Simulation summary

## hydroxylated (-111) face of monoclinic-phase ZrO2 bearing 4.5 bridging OH groups per square nanometer, Cl atom (bonded to Cl, and to O and Zr of the surface) of intact adsorbed Cl2, areal coverage of 0.75 per square nanometer
r²SCAN ΔSCF on r²SCAN+rVV10 geometries results
remark: not checked against measurements; at best metastable, as a reacted form is lower; a bond of the surface opens
initial-state part of the Cl 2p3/2 shift (relative to Cl bonded to Cl in gaseous Cl2): -0.16 eV